DFT results

Mg2IrInO6 in R3, Ir_i^0 center, 40-atom cell | HISS (remark: not the ground state; doubtful) | computed widest gap in the density of states around EF 1.323 eV
silicon disulfide (SiS2) in P21/c, Cd_Si center, 1 in 12 | HSE06+D3(BJ) | computed widest gap in the density of states around EF 2.884 eV | computed energy of the lowest unoccupied state relative to the highest occupied state 2.884 eV
MgCdZnO3 in C2/m, In substituting for Cd, 25% In | r²SCAN | computed widest gap in the density of states around EF 0.834 eV | computed energy of the lowest unoccupied state relative to the highest occupied state 0.000 eV
MgCd4HgTe6 in Cm, Cl substituting for Te (site 1 of 6), 1 in 18 | HSE | computed widest gap in the density of states around EF 1.252 eV | computed energy of the lowest unoccupied state relative to the highest occupied state 0.000 eV
LiTlSSe in I212121 | PBEsol+D3(BJ) | computed widest gap in the density of states around EF 1.040 eV | computed energy of the lowest unoccupied state relative to the highest occupied state 1.040 eV
B3 beryllium selenide, I_Se center, 6.25% I | HSE | computed widest gap in the density of states around EF 3.071 eV | computed energy of the lowest unoccupied state relative to the highest occupied state 0.000 eV; vs measured: undoped BeSe (F-43m): band gap = 4.0 eV
CdSnSiO5 in C2/c | HSE | computed widest gap in the density of states around EF 4.179 eV | computed energy of the lowest unoccupied state relative to the highest occupied state 4.179 eV
Ba3Ga3Si2NbO14 in P321, Al substituting for Si, 1 in 4 | r²SCAN | computed widest gap in the density of states around EF 4.066 eV | computed energy of the lowest unoccupied state relative to the highest occupied state 0.000 eV
Sc3Cd2InO8 in Cm | AM05 | computed widest gap in the density of states around EF 1.847 eV | computed energy of the lowest unoccupied state relative to the highest occupied state 1.847 eV
PbCo2F6 in P-31m, O_i^0 center, 27-atom cell | HSEsol (remark: doubtful) | computed widest gap in the density of states around EF 2.002 eV
FrIBrCl in R3m, neutral F interstitial, 32-atom cell | r2SCAN+D4 | computed widest gap in the density of states around EF 1.106 eV | computed energy of the lowest unoccupied state relative to the highest occupied state 1.106 eV
K2NaTlI4 in P2/m, Te_I center (next to 3 K, 2 Na and 1 Tl), 1 in 16 | PBE0 | computed widest gap in the density of states around EF 2.557 eV | computed energy of the lowest unoccupied state relative to the highest occupied state 1.885 eV | net spin magnetic moment per cell 1 μB | highest spin moment of any atom 0.459 μB